DFT-r2SCAN run on triclinic Rb6TcF12 (P-1, #2) finished: mean atomic volume = 24 A^3/atom
DFT-HSE06 run on orthorhombic BaSrLaBiO6 (P222, #16) finished: theoretical minimum direct energy gap = 3.72 eV, theoretical fundamental gap including spin–orbit effects = 3.53 eV, theoretical minimum direct band gap with spin-orbit coupling = 3.76 eV
r2SCAN+rVV10 run on orthorhombic C12H16N6Zn (Fddd, #70) finished: conduction-band density-of-states effective mass = 6.7 m₀, 300 K effective density of conduction-band states NC = 4.3e+20 cm⁻³, energy distance from the lowest conduction band to the next = 0.00 eV, effective mass of holes = 11 m₀, m*_DOS,h = 8.5 m₀, effective density of states in the valence band at 300 K = 6.3e+20 cm⁻³
DFT-r2SCAN run on Co2RhIr9 (P4/mmm) finished: dNN(Co–Ir) = 2.67 angstrom, NN Ir–Ir separation = 2.68 angstrom, dNN(Rh–Ir) = 2.69 angstrom
r2SCAN+rVV10 run on monoclinic MnC6N2H4Br2 (P21, #4) finished: electron band mass = 5.40 m₀
r2SCAN+rVV10 run on CrPTeS3 (C2/m) finished: shear modulus G = 17.1 GPa, elastic modulus = 42.3 GPa, Poisson coefficient = 0.24, density = 3.65 g cm⁻³, inverse volume compressibility = 21.3 GPa, A^U = 3.4
r2SCAN+rVV10 run on monoclinic MgWO4 (C2/c, #15) finished: mean Bader basin volume V_Bader of Mg = 4.8 Å3, mean Bader basin volume V_Bader of W = 9.2 Å3, mean Bader basin volume V_Bader of O = 14.0 Å3
DFT-HSE06 run on trigonal Ag2NiTi2S6 (P-31m, #162) finished: theoretical E_gap = 1.2 eV
r2SCAN+rVV10 run on monoclinic PdGeTe3 (C2/m, #12) finished: compression modulus = 25 GPa
DFT-r2SCAN run on Li3AlGeO5 (Pna21) finished: energy separation ΔE to the next valence band = 0.00 eV
DFT-r2SCAN run on orthorhombic Ca2Au7 (Cmcm, #63) finished: avg. Bader charge (Ca) = 1.47 e, avg. Bader charge (Au) = -0.42 e
r2SCAN+rVV10 run on rhombohedral Rb4Ce3NpS8 (R-3m, #166) finished: mean atomic volume = 29 A^3/atom
DFT-r2SCAN run on orthorhombic KCuHfSe2S (Cmcm, #63) finished: normalized first moment of the occupied Se 4p projected density of states about the VBM = -3.07 eV, 3p-projected electron count per S site in the occupied bands = 4.9, normalized first moment of the occupied S 3p projected density of states about the VBM = -3.84 eV
DFT-r2SCAN run on δ-Eu2Si2O7 (Pnma, #62) finished: total magnetic moment per atom = 1.1 Bohr magnetons per atom
r2SCAN shifted to the HSE06 gap run on monoclinic PdAsO4·H2O (C2/c, #15) finished: n(0) = 2.10, electronic part of the relative permittivity (εel) = 4.41, refractive index at 589 nm = 2.26, optical birefringence (λ → ∞) = 0.120, Δn at 589 nm = 0.267, Abbe no. = 6.0
r2SCAN+rVV10 run on Ta3Se2S4 (P3m1) finished: modulus of the Ta atomic spin moment with SO coupling = 0.31 μB, total ms (with SOC) = 2.00 μB per formula unit
DFT-r2SCAN run on La3MgNi3 (Cmcm) finished: optical dielectric constant (real part, 633 nm) = -0.26, imaginary permittivity ε″ at 633 nm = 22
r2SCAN+rVV10 run on cubic Fr2NaLaAt6 (Fm-3m, #225) finished: mean atomic volume = 51 A^3/atom
DFT-r2SCAN run on rutile-like MnC4N6 finished: electron band mass = 3.00 m₀
r2SCAN+rVV10 shifted to the HSE06 gap run on monoclinic BiAuS2 (Cm, #8) finished: theoretical absorption onset energy minus bandgap = 0.19 eV, direct-transition absorption onset at α = 10 × 10⁴ cm⁻¹ = 2.16 eV, direct absorption coefficient at 589 nm = 8.1 per μm, maximum theoretical PV efficiency for a 0.5-micrometer-thick absorber (direct absorption only) = 24.1 %
r2SCAN+U run on CaFeTaO5 (C2/c) (remark: elastically unstable) finished: C44 = 5.7 GPa, C55 = 79.9 GPa, C66 = -26.7 GPa, C15 = 45.3 GPa, C25 = 4.2 GPa, C35 = -15.6 GPa
r2SCAN+rVV10 run on monoclinic C4H4N6O5 (P21/c, #14) finished: ΔEf = -0.2 eV per atom
DFT-r2SCAN run on orthorhombic Tm2Ru3Ge5 (Ibam, #72) finished: dNN(Ru–Ge) = 2.39 angstrom, dNN(Tm–Ge) = 2.97 angstrom
DFT-r2SCAN run on tetragonal Ca2ScPt7Si3 (I-4m2, #119) finished: mean Bader basin volume V_Bader of Ca = 12.5 Å3, mean Bader basin volume V_Bader of Sc = 9.4 Å3, mean Bader basin volume V_Bader of Pt = 22.7 Å3, mean Bader basin volume V_Bader of Si = 11.0 Å3
r2SCAN shifted to the HSE06 gap run on CsNaSnF6 (Pbcn) finished: n(0) = 1.43, electronic part of the relative permittivity (εel) = 2.04, refractive index at 589 nm = 1.44, optical birefringence (λ → ∞) = 0.003, Δn at 589 nm = 0.003, Abbe no. = 89
DFT-r2SCAN run on trigonal BiScMoO6 (P-31c, #163) finished: energy separation ΔE to the next valence band = 1.11 eV
DFT-HSE06 run on tetragonal Y2Mo2O7 (I41/a, #88) finished: theoretical minimum direct energy gap = 1.44 eV
DFT-r2SCAN run on tetragonal TbRu2P2 (I4/mmm, #139) finished: electronic DOS at the Fermi energy = 0.37 per eV per atom
DFT-r2SCAN run on cubic Cu2ZrGa (Fm-3m, #225) (remark: metallic, and in good metals electrons carry most of the heat) finished: Wiedemann–Franz estimate of the electron thermal conductivity in PBEsol at 300 K = 33 W m-1 K-1, B/G = 3.21, speed of longitudinal sound waves = 4.98 km/s, transverse wave speed cT = 2.34 km/s, average sound velocity = 2.63 km/s, θD = 319 K, amorphous limit of the lattice thermal conductivity = 0.89 W m-1 K-1
DFT-r2SCAN run on monoclinic W2Rh3Pt3 (Pm, #6) finished: C11 = 481 GPa, C12 = 217 GPa, C13 = 209 GPa, C22 = 520 GPa, C23 = 212 GPa, C33 = 482 GPa
DFT-r2SCAN run on tetragonal La2GaAl (P4/mmm, #123) finished: zz component of the La electric-field-gradient tensor in its principal axis system = -0.07 ×10²¹ V/m², asymmetry parameter of the electric field gradient at La = 0.00, La quadrupolar coupling constant CQ (absolute value) = 0.333 MHz, frequency of the uppermost La NQR line = 0.071 MHz, zz component of the Ga electric-field-gradient tensor in its principal axis system = 0.10 ×10²¹ V/m², asymmetry parameter of the electric field gradient at Ga = 0.00
DFT-r2SCAN run on Sc5Co2Au (I4/mcm) finished: ε2 at 0.5 eV excluding the intraband (Drude) term = 88, ε2 at 0.75 eV excluding the intraband (Drude) term = 60, ε2 at 1 eV excluding the intraband (Drude) term = 41, ε2 at 1.25 eV excluding the intraband (Drude) term = 37, ε2 at 1.5 eV excluding the intraband (Drude) term = 24, ε2 at 2 eV excluding the intraband (Drude) term = 21